First-principles data

Formula, Space group, Case, Functional, Surface energy [J m⁻²]
ordered Hf0.5Zr0.5Si, Pmc2_1, "(010) face, 5.3 Å film", MACE-MPA-0 (machine-learned potential), 2.22
TiRbPBr2, P-6m2, "(11-20) face, 8.4 Å film", PET-OMat-S (machine-learned potential), -0.14